Calculated properties

AM05 run on Co₃CuAl₂ in P4mm, no. 99 finished: density of electronic states g(E) within roughly 0.2 eV on either side of the Fermi level = 0.743 states/eV per atom, electron spin polarization in an energy window around EF = -31.41 %, largest atomic spin magnetic moment = 1.303 μ_B
LDA run on MgY₂Au in P4/mmm, no. 123 finished: density of electronic states g(E) within roughly 0.2 eV on either side of the Fermi level = 0.800 states/eV per atom, mean magnitude of the group velocity on the Fermi surface = 3.310 10⁵ m/s
N12 run on 2Ha-TaSe₂ finished: density of electronic states g(E) within roughly 0.2 eV on either side of the Fermi level = 0.808 states/eV per atom
PBEsol run on Cu2CdGeSeTe3 in Cm, -0.75% biaxial strain in the (001) plane finished: density of electronic states g(E) within roughly 0.2 eV on either side of the Fermi level = 0.058 states/eV per atom, total energy per atom referenced to zero strain = 0.587 meV/atom, mean biaxial stress (tension positive) = -0.476 GPa
PBEsol run on MgZrPdCu in F-43m, no. 216 finished: density of electronic states g(E) within roughly 0.2 eV on either side of the Fermi level = 0.779 states/eV per atom, mean magnitude of the group velocity on the Fermi surface = 3.986 10⁵ m/s, Hill shear modulus = 40.91 GPa, E_VRH = 110.4 GPa, elastic tensor component C11 = 159.5 GPa, elastic tensor component C12 = 104.0 GPa
PBEsol run on VSb₂ in I4/mcm, no. 140 finished: density of electronic states g(E) within roughly 0.2 eV on either side of the Fermi level = 0.837 states/eV per atom
r2SCAN run on TiNb₂ in Cmcm, no. 63 finished: density of electronic states g(E) within roughly 0.2 eV on either side of the Fermi level = 1.397 states/eV per atom
revTPSS run on BaSr₂AlO in P4/mmm, no. 123 finished: density of electronic states g(E) within roughly 0.2 eV on either side of the Fermi level = 0.841 states/eV per atom
PBEsol run on Si7C in P-4m2 finished: density of electronic states g(E) within roughly 0.2 eV on either side of the Fermi level = 0.059 states/eV per atom
LDA+SOC run on Zr3S4Te2 in P-3m1, at 6 GPa finished: density of electronic states g(E) within roughly 0.2 eV on either side of the Fermi level = 0.285 states/eV per atom
r2SCAN run on TiNiAs in P6₃/mmc, no. 194 (remark: doubtful: it relaxed to a cell whose proportions differ from the given one's by over 8%) finished: density of electronic states g(E) within roughly 0.2 eV on either side of the Fermi level = 0.791 states/eV per atom
PBEsol run on L12 TiAl₃, +3% [110]/[001] shear strain finished: density of electronic states g(E) within roughly 0.2 eV on either side of the Fermi level = 0.591 states/eV per atom, mean magnitude of the group velocity on the Fermi surface = 5.145 10⁵ m/s, total energy per atom referenced to zero strain = 3.621 meV/atom, stress in shear = 2.541 GPa
vdW-DF-cx run on SrMgAu₂Sn₂ in P-3m1, no. 164 finished: density of electronic states g(E) within roughly 0.2 eV on either side of the Fermi level = 0.345 states/eV per atom
r2SCAN run on Nb₆NiPt in Pm-3, no. 200 finished: density of electronic states g(E) within roughly 0.2 eV on either side of the Fermi level = 1.100 states/eV per atom
HSE12+SOC run on CaRuAl2 in P4/mmm, on the lattice of CaRuGa2 finished: density of electronic states g(E) within roughly 0.2 eV on either side of the Fermi level = 0.266 states/eV per atom, mean magnitude of the group velocity on the Fermi surface = 6.982 10⁵ m/s
r2SCAN+SOC run on Ta₂WAl₃ in R-3m, no. 166, lattice fixed to that of Hf₂WAl₃ finished: density of electronic states g(E) within roughly 0.2 eV on either side of the Fermi level = 0.574 states/eV per atom
mBEEF run on Ru₂NiAl₃ in Cmmm, no. 65, lattice fixed to that of Ru₂PtAl₃ finished: density of electronic states g(E) within roughly 0.2 eV on either side of the Fermi level = 0.245 states/eV per atom
PBEsol run on YVOSe₂ in C2/m, no. 12, under 2.5 GPa finished: density of electronic states g(E) within roughly 0.2 eV on either side of the Fermi level = 0.717 states/eV per atom, electron spin polarization in an energy window around EF = 95.09 %, largest atomic spin magnetic moment = 1.716 μ_B
PBEsol run on WRh₃ in P6₃/mmc, no. 194 (remark: doubtful) finished: density of electronic states g(E) within roughly 0.2 eV on either side of the Fermi level = 0.741 states/eV per atom
LDA run on CaLiScIn in F-43m, no. 216 finished: density of electronic states g(E) within roughly 0.2 eV on either side of the Fermi level = 0.754 states/eV per atom, mean magnitude of the group velocity on the Fermi surface = 2.906 10⁵ m/s
r2SCAN-L run on GeSe₂ in R-3m, no. 166 finished: density of electronic states g(E) within roughly 0.2 eV on either side of the Fermi level = 0.466 states/eV per atom, mean magnitude of the group velocity on the Fermi surface = 3.808 10⁵ m/s
TASK run on Al₂NP in P-4m2, no. 115, uniaxially strained by -1.6% along [100] (remark: doubtful: the average over energy may be far from the value at the Fermi level itself, and can even change the other way) finished: density of electronic states g(E) within roughly 0.2 eV on either side of the Fermi level = 0.053 states/eV per atom
HSE06 run on BaRh₃B₂ in P6/mmm, no. 191, (0001) in-plane biaxial strain of +1% finished: density of electronic states g(E) within roughly 0.2 eV on either side of the Fermi level = 0.230 states/eV per atom, total energy per atom referenced to zero strain = 3.622 meV/atom, mean biaxial stress (tension positive) = 4.159 GPa
rSCAN run on hexagonal close-packed Ru finished: density of electronic states g(E) within roughly 0.2 eV on either side of the Fermi level = 0.756 states/eV per atom, mean magnitude of the group velocity on the Fermi surface = 7.106 10⁵ m/s